addition MoOCl3(g) + NH3(g) → Mo(NH2)(OH)Cl3(g); r²SCAN-D4//ωB97X-D3(BJ) (remark: not checked against measurements); enthalpy of activation at 298 K (doublet pathway, from separated reactants): 83.3 kJ/mol
AlMe3 adsorbed on hydroxylated monoclinic HfO2(-111), with 2.3 terminal OH, 2.3 bridging OH and 2.3 H2O per nm², adsorbed as the whole molecule, 0.76 per square nanometre; r²SCAN+rVV10 (remark: not checked against measurements; a bond of the surface opens); E_ads (vs. ½ Al2Me6): -1.10 eV
CH2NH2(a) → CHNH2(a) + H(a) on the Mo(111) facet; optB88-vdW//rev-vdW-DF2 (remark: not checked against measurements); ΔE_r (each adsorbed species calculated separately): 0.03 eV
In-Zn-O in the amorphous phase (In:Zn at. ratio 5:1), O atom (bonded to 3 In; 3.67 Å from the defect) at an O vacancy (charge 0; the missing O was bonded to 4 In; nearest metals In at 2.1 Å, In at 2.2 Å, In at 2.6 Å, In at 2.7 Å and Zn at 3.3 Å); r2SCAN meta-GGA (remark: such values missed their lab check; a learned potential made the glass; the structure isn't a minimum in HSE06); ¹⁷O QCC (C_Q): 5.42 MHz; asymmetry parameter of the nuclear quadrupole interaction: 0.63
e + MoSCl2 → Cl + MoSCl+ + 2e (dissociative ionization, gas phase); ωB97M-V//ωB97X-D3(BJ) (remark: not checked against measurements); 0 K thermochemical threshold energy: 12.37 eV
clean GaAs(110), reaction SiH4(g) → SiH3* + H* (dissociative adsorption; SiH3 goes to the As atom and H to the Ga atom) at two bonded surface atoms (bare Ga and bare As), 1.35 nm² cell; HSE06-D3(BJ)//r²SCAN+rVV10 (remark: not checked against measurements); pre-reaction adsorption energy, negative when bound: -0.47 eV; energy of the product relative to the separated reactants: -0.84 eV
defect complex of an oxygen vacancy and an added nitrogen atom near the a-HfO2/a-InGa3Zn2O8 heterointerface, depth in a-InGa3Zn2O8 = 2.5 Å, relative to interface 1; TASK (remark: one site in one model; shallow levels aren't counted; includes a wider rearrangement of the stack; its depth differs with its charge); equilibrium trap charge state with E_F at E_v of a-InGa3Zn2O8: 4 e; stable charge state with the Fermi level at the conduction band minimum of a-InGa3Zn2O8: -1 e
complex of GaH(CH3)2 with Al(CH3)3 formed when Ga(CH3)3 and AlH(CH3)2 exchange ligands in the gas phase, calculated as a singlet; ωB97X-D3(BJ); S_rel (298 K, 1 bar, separated reactants as zero): -179.6 J/(mol K); r(Ga–Al) for the extra bond linking the two reactants: 2.57 Å; MBO(Ga–Al) for the additional bond between reactants 1 and 2: 0.27; r(Ga–C) for the extra bond linking the two reactants: 2.20 Å; MBO(Ga–C) for the additional bond between reactants 1 and 2: 0.52; sum of Hirshfeld atomic charges Σq over the fragment from reactant 1: -0.09 e
Ce-doped o-HfO2 (Pca2₁) at 6.25% of the cation sites, with the dopants layered in successive adjacent cation planes perpendicular to b, σ = 0, Hf30Ce2O64 supercell; r²SCAN+rVV10; mean strain-clamped static permittivity, electronic plus ionic: 22.2; long-axis (a) static dielectric constant, strain-clamped: 19.7; low-frequency dielectric constant along [010], clamped cell: 23.9; κ along the polar axis c (static, fixed strain): 23.0
cyclo[C(C(C)(CH3))CHCHC(CO)CHCH]* → cyclo[C(C(C)(CH2))CHCHC(CO)CHCH]* + H* on Ru(10-11); RPBE//rev-vdW-DF2 (remark: not checked against measurements); ΔE_r (each adsorbed species calculated separately): -0.06 eV
single interstitial Ge atom in a-SiO2, q = +2 e, Fermi level in mid-gap, arithmetic mean over the global-minimum sites of the cells; PBEsol on r²SCAN geometries (remark: not checked against measurements; a learned potential made the glass); formation energy with μ_Ge = E(bulk Ge): 3.57 eV; formation energy with μ_Ge set to the energy of an isolated Ge atom: -0.58 eV
Be⁺ + S + 2e⁻ channel of gas-phase BeS electron ionization; B2GP-PLYP-D3(BJ)//ωB97X-D3(BJ) (remark: not checked against measurements); 0 K thermochemical threshold energy: 12.23 eV
Al(N(CH3)2)Cp adsorbed on Al-terminated Al3Ta(110); optB88-vdW//rev-vdW-DF2 (remark: the same calculation in rev-vdW-DF2 missed its lab check); formation energy referenced to solid Al and gas-phase CH4, NH3 and H2: 5.31 eV
OH-terminated amorphous Ta2O5 (4.7 OH/nm²), reaction O-H* + AlMe2Cl → O-AlMeCl* + CH4 (first ligand exchange), slab model with a 1.27 nm² lateral cell; rev-vdW-DF2//r²SCAN+rVV10 (remark: not checked against measurements; one patch of a glass that a learned potential made); net reaction energy including product desorption, from separated reactants to separated products: -2.81 eV; reaction energy ΔE, separated reactants → separated products, at the most favorable site found: -3.21 eV; reaction energy from separated reactants to adsorbed products, before desorption: -2.16 eV
polar orthorhombic (Pca21) ZrO2 with Al on 3.12% of the cation sites and Ta on 3.12% of the cation sites, stress-free, one quasi-random Zr30AlTaO64 cell, single domain, axis 1 the long one and 3 along the polarization as counted from fluorite; DFT-LDA (remark: not checked against measurements); piezoelectric tensor element e33: -1.85 C/m2; piezoelectric tensor element e31: -1.51 C/m2; piezoelectric tensor element e32: -1.83 C/m2; piezoelectric tensor element e15: -0.23 C/m2; piezoelectric tensor element e24: 0.83 C/m2
amorphous In-Ga-Zn oxide (In:Ga:Zn = 1:4:1), Ga atom (neighbours O at 1.84, 1.85, 1.89 and 1.95 Å; nearest metal Zn at 3.09 Å; 2.03 Å from the defect) at an O vacancy (charge +1; the missing O was bonded to 3 Ga; nearest metals Ga at 1.8 Å, Ga at 2.0 Å, Ga at 2.2 Å, Ga at 3.1 Å and Zn at 3.1 Å); r2SCAN meta-GGA (remark: a learned potential made the glass; it may ionize in a larger cell; this form is never the stable one in HSE06); local s spin magnetization inside the PAW sphere: 0.008 electrons; p component of the local spin magnetization in the PAW sphere: 0.004 electrons; d-orbital spin population in the atom's PAW sphere: 0.002 electrons
O2* → 2 O* on Ir(211); harmonic transition-state theory on r²SCAN+rVV10//rev-vdW-DF2 (remark: the same calculation in rev-vdW-DF2 missed its lab check on barriers; it probably has a faster way to split); 200 °C forward rate constant, log10(k/s⁻¹): 12.7; 300 °C forward rate constant, log10(k/s⁻¹): 12.8; 400 °C forward rate constant, log10(k/s⁻¹): 12.8; log10 k_b (s⁻¹ per site, unit coverages) at 300 °C: -12.5; log10 of the reactive sticking probability at 300 °C: 0.0
AlN(10-10), with one NH2 on each top Al and one H on each top N, band of the rock of NH2 bonded to Al (mixed with the Al-N stretch of NH2 bonded to Al; 6 modes per cell) at the reacting site before the step N-H* + MoO2Cl2 → N-MoO2Cl* + HCl, 0.9 nm² cell; r²SCAN+rVV10; assigned motion's contribution to the vibrational band: 68 %
the gas-phase reaction IrH(PF3)4 + NH3 → Ir(NH2)(PF3)4 + H2; r²SCAN-D4//PBE0-D3(BJ) (remark: not checked against measurements; a lower saddle may have been missed; the barrier from the reactants' complex may be much higher); one-step barrier height in enthalpy at 298 K with respect to the free reactants: 327.3 kJ/mol
dehydrated amorphous SiO2 with strained, exposed Si sites and 1.4 free OH/nm², reacted CoCp(CO)2 (inserted into a surface Si-O bond), θ = 0.69 nm⁻²; r²SCAN on r²SCAN+rVV10 geometries (remark: one small patch, and a learned potential made the glass; the surface is metastable, as it has a lower form; other products may be lower); E_vac(with adsorbate) − E_vac(without adsorbate): -0.81 eV
N_O defect in a-In-Ga-Zn-O with a cation ratio of In:Ga:Zn = 1:2:1, O site, d(O–Zn) = 1.93, 1.94, 2.01 Å and d(O–Ga) = 2.02 Å in the defect-free cell; HSE06 (relaxed in HSE06) (remark: a learned potential made the glass; not checked against measurements, and a related check on crystals missed; one site in one model); U_eff: 0.15 eV
the first transition state in the aqueous cleavage of the Ge-O bond of Ge(GeH3)3-OH (a cluster model of germanium) by H2O2 (keeping its O-O bond), 3 further explicit waters, etchant at 1 mol/L, associative path; at this point: Ge-O forms and 2 H transfers; B3LYP-D4/C-PCM; interatomic distance r(Ge-O) for the bond to the departing group: 2.018 Å; abs(ν_imag): 148 cm-1; Ge···O distance for the bond being formed: 2.173 Å; angle between the incoming and leaving groups at the reaction center: 170 °
Si, V_Si-C_Si associate, charge +1, C3v symmetry, local vibrational mode: the only one, 2-fold degenerate; r2SCAN meta-GGA; ¹²C→¹³C isotope shift of the harmonic frequency for the defect's C atom: -22.5 cm-1
the reaction (CH3)3CNH2* → (CH3)3CNH* + H* on Si-terminated hexagonal MoSi2(10-11); RPBE//rev-vdW-DF2 (remark: not checked against measurements); ΔE_r (each adsorbed species calculated separately): -0.24 eV
gas-phase dissociative electron attachment e⁻ + ZrMeCl2 → ZrMeCl⁻ + Cl; ωB97M-V//ωB97X-D3(BJ) (remark: not checked against measurements); 0 K thermochemical threshold energy: 4.30 eV
one oxygen atom incorporated on the aluminum sublattice of IrAl at 2.2 Å below the Al/Ir-terminated (110) face, relaxed O position: off-site; r²SCAN+rVV10 on rescaled rev-vdW-DF2 geometries (remark: the same calculation in rev-vdW-DF2 missed its lab check on pure metals; metastable, as the impurity lies over 1 eV lower away from the site); substitutional formation energy E_f (μ_O from gaseous H2O minus H2, μ_Al from bulk solid Al): 6.46 eV
t-Hf0.5Zr0.5O2 (112) slab in vacuum (P42/nmc, 8 cation layers), clean (1×2) surface unit cell, Hf planes alternating with Zr planes, indexed to a 3.6 × 3.6 × 5.2 Å bulk cell; r²SCAN+rVV10 (remark: not checked against measurements); relative energy of the parent bulk polymorph, referenced to bulk monoclinic P21/c: 94.9 meV per cation
tetragonal LaSi2 (I4_1/amd), C_i defect; r2SCAN meta-GGA (remark: not checked against measurements); formation energy relative to the most stable C site in the extreme La-rich limit, where a native defect has zero formation energy: 0.23 eV; formation energy relative to the most stable C site in the extreme Si-rich limit, where a native defect has zero formation energy: 0.05 eV; relative formation energy of C (most stable site = 0) at chemical potentials midway between the two limits: 0.00 eV
GaN, V_Ga-Al_Ga associate, charge -2, spin 1/2, about C1 symmetry, nucleus: Ga with 4 N at 1.94 to 1.96 Å, 4.74 Å from the atom with the most spin; DD-PBE0 on HSE06 geometries (remark: the isotropic part lacks core polarization); gallium-69 contact hyperfine constant: 7.39 MHz; ⁶⁹Ga anisotropic hyperfine parameter b (A∥ = a + 2b): 1.94 MHz
splitting of chemisorbed SiBrI3 into adsorbed SiI3 and a bromine adatom on Si-terminated TaSi2(10-12); r²SCAN+rVV10//rev-vdW-DF2 (remark: not checked against measurements); ΔE_r (each adsorbed species calculated separately): -1.56 eV
gas-phase reaction Al(NH2)(NMe2)2 → Al(NH2)(NMe2) + NMe2; a collision-limit estimate on PBE0-D3(BJ) (remark: not checked against measurements); upper limit of log10 k∞ (k∞ in s⁻¹) at 200 °C: -19.7; upper limit of log10 k∞ (k∞ in s⁻¹) at 300 °C: -12.8; upper limit of log10 k∞ (k∞ in s⁻¹) at 400 °C: -7.9
amorphous InGaZnO4 quenched at 3 K/ps, O atom (bonded to 1 In and 3 Ga; 3.02 Å from the defect) at an O vacancy (charge +2; the missing O was bonded to 3 In and 1 Zn; nearest metals In at 2.2 Å, In at 2.3 Å, In at 2.6 Å, Zn at 2.7 Å and Ga at 3.1 Å); r2SCAN meta-GGA (remark: such values missed their lab check; a learned potential made the glass); ¹⁷O QCC (C_Q): 2.84 MHz; asymmetry parameter of the nuclear quadrupole interaction: 0.50